First-principles data

r2SCAN+rVV10 run on Sc2GeTe4 (space group R-3m) finished: net magnetic moment = 0.00 μB per atom
r2SCAN+rVV10 run on tetragonal Ti₂NbSi₂ (space group No. 127) finished: bulk modulus = 170 GPa
HSE06 run on orthorhombic NaCN₂H (space group No. 57) finished: calculated band gap = 5.56 eV
r2SCAN+rVV10, quasi-harmonic to first order run on orthorhombic Mg₃V₂O₈ (space group No. 64) finished: mean linear thermal expansion at 300 K by r2SCAN = 8.1 10⁻⁶/K, mean linear thermal expansion from 300 to 1000 K by r2SCAN = 9.8 10⁻⁶/K, mean Grüneisen parameter at 300 K by r2SCAN = 1.07, thermal pressure coefficient at 300 K by r2SCAN = 2.89 MPa/K
r2SCAN+rVV10 run on orthorhombic Ba₄InO (010) (space group No. 63) finished: surface energy = 0.40 J/m²
r2SCAN run on orthorhombic TmNiSi₂ (001) (space group No. 63), without spin polarization finished: work function = 4.23 eV
HSE06 run on tetragonal ordered Cd₀.₅Zn₀.₅SiP₂ (space group No. 82) finished: calculated least direct gap = 2.12 eV, density = 3.69 g/cm³, energy above competing phases = 11 meV/atom
the study of a defect (r2SCAN, against HSE06's band edges) run on cubic ordered GaSb₀.₁₂₅As₀.₈₇₅ (space group No. 216), Hᵢ finished: defect's formation energy in mid-gap, under the growth that favours it = 2.00 eV
r2SCAN run on triclinic CuSn₁₂Si₁₆P₃ (space group No. 1) finished: shear modulus = 43 GPa, Young's modulus = 106 GPa
r2SCAN+rVV10 run on La3TlO (space group Pm-3m), (221) surface finished: surface energy = 1.20 J/m²
r2SCAN run on Ti2PtAl3 (space group Cmmm) finished: density = 6.69 g/cm³, energy above competing phases = 41 meV/atom, cohesive energy = 5.02 eV/atom, states at Fermi level = 0.34 per eV per atom
r2SCAN+U run on orthorhombic PbTi₂SnO₆ (space group No. 38), V_O⁰, under oxygen-rich conditions finished: formation energy = 5.36 eV
HSE06, as a correction to r2SCAN+rVV10 run on tetragonal Ga₄SnSb₂Te (110) (space group No. 121) finished: ionisation energy by HSE06 = 4.75 eV, electron affinity by HSE06 = 3.98 eV
PBEsol run on orthorhombic ScO (space group No. 59), Bᵢ finished: binding energy of one added B atom = -1.16 eV, volume that one added B atom takes up = 6.2 Å³, change of the cell's net moment with one B atom added = 0.00 μB
r2SCAN run on cubic KTaO₃ finished: hole self-trapping energy = 0.33 eV, depth of the self-trapped hole's level = 1.26 eV, depth of the level of a hole self-trapped on O = 1.26 eV
r2SCAN0 run on triclinic BaBiHf₇O₁₆ (space group No. 1) finished: largest atomic moment = 0.13 μB, magnetisation = 0.04 T